Simulation summary

crystal & case & theory & remark & segregation energy at the most favorable segregation site, referenced to the lowest-energy bulk Ru site (negative means segregation is favorable) [eV] \\
\hline
Ni-decorated (21$\bar{3}$1) twin boundary of hcp-Ru & GB solute coverage = 1.07 atoms nm⁻² & DFT-PBEsol & the same calculation in r2SCAN missed its lab check & -0.61 \\